Calculated properties

Crystal; Space group; System; Functional; Remark; Substitution energy E_sub [eV]
trigonal HfZr2CN2; P-3m1, #164; P(C) defect, 1/4 substitution; DFT-r2SCAN; -; 1.5
monoclinic Ca2ZnGe3H2; Pm, #6; Li(Ca) defect (site 1 of 2), 1/8 substitution; PET-OMat-S (machine-learned potential); -; 1.4
Ba2ZnGe2O7; P-421m; Ga substituting for Ge, 1 in 4; MACE-MPA-0+D3(BJ) (machine-learned potential); -; 1.3
rhombohedral In7PAs6; R3, #146; Pb(In) defect (site 1 of 3), 1/14 substitution; SevenNet-0 (machine-learned potential); -; 0.6
rhombohedral GeSb2S4; R3m, #160; P(S) defect (site 3 of 4), 1/16 substitution; DFT (LDA); -; 0.9
monoclinic indium aluminum nitride (In5AlN6); Cm, #8; Hg(In) defect (site 4 of 5), 1/15 substitution; PW91; doubtful: it includes the strain energy of another functional's geometry; 2.3
rutile iridium dioxide; -; N(O) defect, 1/16 substitution; rev-vdW-DF2; doubtful: it includes the strain energy of another functional's geometry; 1.9
rhombohedral ordered Mg0.5Zn0.5O; R-3m, #166; P(O) defect (next to 3 Mg and 3 Zn), 1/16 substitution; DFT-PBE; -; 6.7
cubic ordered Sn0.25Si0.75C; P-43m, #215; Bi(Sn) defect, 1/8 substitution; DFT-r2SCAN; doubtful; 3.2
Pb2SSe; R-3m; Sb substituting for Se, 1 in 7; SevenNet-0 (machine-learned potential); -; 1.4
cubic cobalt nickel silicide (Co3NiSi8); Pm-3m, #221; Cu(Ni) defect, 1/4 substitution; DFT (LDA); doubtful: it includes the strain energy of another functional's geometry; 1.4
CrB-type NbB; Cmcm; C substituting for B, 1 in 14; DFT-PBEsol; -; 1.5
hexagonal TaMoS2Se2; P-6m2, #187; I(Se) defect, 1/8 substitution; DFT-r2SCAN; doubtful: it includes the strain energy of another functional's geometry; 0.9
VSe2; P-3m1; Sb substituting for Se, under +1.5% of biaxial strain in the (0001) plane, 1 in 16; DFT-r2SCAN; doubtful: it includes the strain energy of another functional's geometry; 1.5
monoclinic hafnium zirconium titanium nitride (HfZrTiN3); C2, #5; B(N) defect (site 2 of 3), 1/15 substitution; DFT-PBEsol; -; 2.5
OsO3; Pm-3m; Cl substituting for O, 1 in 24; DFT-PBE; doubtful; 2.2
D019 Ni3Sn; -; Pb(Sn) defect, 1/6 substitution; PET-MAD-S 1.6 (machine-learned potential); -; 1.3
trigonal Ga2InAsSb2; P3m1, #156; Te(Sb) defect (next to 1 Ga and 3 In), 1/8 substitution; DFT (LDA); doubtful: it includes the strain energy of another functional's geometry; -0.1
trigonal magnesium cadmium zinc oxide (MgCdZn2O4); P3m1, #156; F(O) defect (next to 4 Zn), 1/16 substitution; DFT-PBE; -; -0.3
rhombohedral ordered Ga0.8Al0.2N; R3m, #160; Si(Ga) defect (site 2 of 4), 1/16 substitution; MACE-MPA-0 (machine-learned potential); -; -1.0
rhombohedral antimony(III) sulfide; R-3m, #166; I(S) defect (3-fold site), 1/21 substitution; r2SCAN+D3(BJ); doubtful: it includes the strain energy of another functional's geometry; 0.4
tetragonal aluminum scandium gallium nitride (AlScGaN3); I4mm, #107; Cd(Ga) defect, 1/5 substitution; DFT-PBE; doubtful: it includes the strain energy of another functional's geometry; 2.7
rhombohedral ordered Ge1.5Si1.5N4; R-3m, #166; Ga(Ge) defect, 1/6 substitution; DFT-PBE; -; 0.8
4H-cadmium(II) iodide; P63mc, #186; Se(I) defect (site 1 of 2), 1/16 substitution; r2SCAN+D4; doubtful: it includes the strain energy of another functional's geometry; 2.0